DFT results

Q: What does r²SCAN+rVV10 give for Sb-121 Mossbauer data on monoclinic Rb₂NaSbCl₆ (P2₁/c)?
A: The isomeric shift of Sb referred to InSb is -10.92 mm/s, the eQV_zz(Sb) is 0.23 mm/s, the Vzz(Sb) is -0.52 ×10²¹ V/m² and the antimony electric field gradient (EFG) asymmetry parameter is 0.71.

Q: What does r2SCAN meta-GGA give for hexagonal Zr₃Cu₂Zn₃ (P-62m)?
A: The ε′(633 nm) is -4.0 and the imaginary part of the dielectric constant at a wavelength of 633 nm is 20.